{"formula": "P6322 BaAl2O4(10-10) on R-3 MnTiO3(0001), fit 2", "xc": "r2SCAN+rVV10 with HSE06 band edges", "Ev(film) - Ev(substrate) [eV]": -1.44, "Ec(film) - Ec(substrate) [eV]": 0.840}